First-principles data

r2SCAN+rVV10 predicts that Pd3I2O12 (space group C2, monoclinic) has a mass density of 6.09 g/cm³, an energy relative to competing phases of 79 meV/atom and a cohesive energy (E_coh) of 3.28 eV per atom.

r2SCAN predicts that Mn4Ni3CuAs4 (space group P-43m) has a mass density of 6.96 g/cm³, a cohesive energy (E_coh) of 3.88 eV per atom and a DOS at the Fermi level of 0.20 per eV per atom.